Simulation summary

We ran HISS on an unbroken Si-O bond near the SiO2-on-4H-SiC(11-20) interface (0.2 Å into the 4H-SiC from interface 1, total charge 0, reaction: Si-O + H2O → Si-OH + H-O) (remark: one path at one site in one model; may include a change elsewhere in the stack; not checked against measurements) and found that its forward barrier is 3.47 eV.